{"compound": "NbO4Y", "space_group": "P21, No. 4", "method": "DFT-PBE", "hole effective mass m_h* harmonically averaged over directions [m₀]": 1.971}
{"compound": "rock salt CTi", "space_group": "Fm-3m, No. 225", "method": "DFT-PBE", "ρ [g/cm3]": 4.890, "average nearest-neighbour interatomic distance [Å]": 2.166, "a-axis lattice constant [Å]": 4.333, "avg. NN distance at the Ti site (6 neighbors) [Å]": 2.166, "observed": "density 4.93 g/cm³ (cubic, 293 K), a = 4.32 Å"}
{"compound": "AlGaInP3", "space_group": "Imm2, No. 44", "method": "PBEsol+D3(BJ)", "calculated smallest direct gap [eV]": 1.448}
{"compound": "CSi", "space_group": "P3m1, No. 156", "method": "DFT (LDA)", "remark": "doubtful: it includes the strain energy of another functional's geometry", "ΔH_f [eV/atom]": 0.51, "observed": "CSi (phase not stated): formation enthalpy -65.3 kJ/mol (298 K)"}
{"compound": "AlAs3In2", "space_group": "C222, No. 21", "method": "DFT-PBE", "electron effective mass m* [m₀]": 0.03}
{"compound": "ordered Sn0.0625Si0.4375Ge0.5", "space_group": "P-4m2, No. 115", "method": "GFN1-xTB (tight binding)", "B_0 [GPa]": 75}
{"compound": "IrRu4", "space_group": "Cm, No. 8", "system": "uniaxial strain ∥ [010]: +3%", "method": "DFT-PBEsol", "calculated band gap [eV]": 0.00}
{"compound": "PtS4W", "space_group": "P2/m, No. 10", "method": "vdW-DF-cx", "density of states within about 0.2 eV of the Fermi energy [states/eV per atom]": 0.471}
{"compound": "O6SbV2", "space_group": "P42nm, No. 102", "method": "PBE+U", "average volume per atom [Å³ per atom]": 11.1}
{"compound": "BaHfO6PbZr", "space_group": "Pmmm, No. 47", "system": "uniaxial strain ∥ [010]: +1%", "method": "rSCAN", "calculated smallest direct gap [eV]": 4.093}
{"compound": "ordered In0.5Ga0.5Se0.5Te0.5", "space_group": "Fmmm, No. 69", "system": "uniaxial strain ∥ [100]: +1.2%", "method": "DFT-PBE", "average lateral strain [%]": -0.426}
{"compound": "ordered Ba0.5Sr0.5ZrO3", "space_group": "Fm-3m, No. 225", "method": "r2SCAN+rVV10", "remark": "doubtful: it includes the strain energy of another functional's geometry", "relative energy E_rel (reference: Amm2 ordering) [meV atom⁻¹]": 2.655}
{"compound": "LiNbO3", "space_group": "C2/m, No. 12", "method": "SevenNet-0 (machine-learned potential)", "ΔH_f [eV/atom]": -2.45, "observed": "LiNbO3 (R3c): formation enthalpy -1338 kJ/mol"}
{"compound": "ordered Ge0.625Si0.375", "space_group": "Cm, No. 8", "method": "Tersoff (force field)", "average volume per atom [Å³ per atom]": 21.6}
{"compound": "hexagonal close-packed La", "system": "under biaxial strain of -0.8% in the (0001) plane", "method": "revPBE+D3(BJ)", "remark": "without LO-TO splitting", "top zone-centre optical mode [cm⁻¹]": 88}
{"compound": "AgAuBr2", "space_group": "P3m1, No. 156", "method": "PBE0@PBE", "calculated smallest direct gap [eV]": 1.967}